Computed values

tetragonal VCo3Ga4 [#123] by DFT-PBEsol → incompressibility 189 GPa
Ni2AuCu [P4/mmm] by DFT-PBEsol → incompressibility 199 GPa
monoclinic V4Ir [#12] by DFT-PBEsol → incompressibility 244 GPa
tetragonal Li3PO4 [#121] by DFT-PBEsol → incompressibility 76 GPa
trigonal HfZrTiTe6 [#149] by rVV10 → incompressibility 31 GPa
orthorhombic BaAuSi [#51] by DFT-PBEsol → incompressibility 59 GPa
orthorhombic WSi3C4 [#38] by MACE-MPA-0 (machine-learned potential) → incompressibility 197 GPa
InAg6Al [P4/mmm] by PET-MAD-S 1.6 (machine-learned potential) → incompressibility 80 GPa
Cd4STe3 [I-42m] by hybrid DFT (HSE06) → incompressibility 44 GPa
cubic SrMg5 [#216] by PET-OMAD-S (machine-learned potential) → incompressibility 29 GPa
orthorhombic CaTlAlS4 [#63] by PET-MAD-S 1.6 (machine-learned potential) → incompressibility 54 GPa
cubic ZnY3N [#221] by DFT (r2SCAN) → incompressibility 87 GPa
cubic Ag3PS4 [#215] by PET-OMAD-S (machine-learned potential) → incompressibility 64 GPa
tetragonal Ti3MoAl2 [#123] by PET-MAD-S 1.6 (machine-learned potential) → incompressibility 120 GPa
monoclinic Na3TaSeS3 [#8] by SevenNet-0 (machine-learned potential) → incompressibility 21 GPa
orthorhombic Zr2Pd4HgAu [#65] by PET-OMAD-S (machine-learned potential) → incompressibility 162 GPa
BaEuRu2Ir2Ge4 [C222] by DFT (r2SCAN) → incompressibility 90 GPa
rhombohedral Ba2TeI2 [#166] by rVV10 → incompressibility 18 GPa
tetragonal Ni5Au [#123] by PET-OMat-S (machine-learned potential) → incompressibility 187 GPa
monoclinic LuHfGe4 [#6] by PET-OMAD-S (machine-learned potential) → incompressibility 96 GPa
LiRuAs [P-62m] by MACE-MPA-0 (machine-learned potential) → incompressibility 100 GPa
cubic Nb2TiMo [#216] by DFT (r2SCAN) → incompressibility 179 GPa
Cd2Zn3STe4 [R3m] by DFT-PBEsol → incompressibility 48 GPa
PtNiSe4 [C2/m] by rVV10 → incompressibility 59 GPa
cubic CaAl2La [#225] by PET-OMAD-S (machine-learned potential) → incompressibility 47 GPa
HgZn3S2Se2 [Pmm2] by PET-OMat-S (machine-learned potential) → incompressibility 57 GPa
monoclinic FrK2I2Cl [#8] by DFT-PBEsol → incompressibility 12 GPa
cubic Pb3P4 [#215] by DFT (r2SCAN) → incompressibility 35 GPa
Cs2K2Mg4SbP3 [I4mm] by DFT-PBEsol → incompressibility 23 GPa
orthorhombic Ti2VMoSi4 [#25] by PET-OMat-S (machine-learned potential) → incompressibility 155 GPa
orthorhombic Ge4Se2STe [#65] by DFT (LDA) → incompressibility 68 GPa
triclinic Pb2HfZrO6 [#1] by SevenNet-0 (machine-learned potential) → incompressibility 101 GPa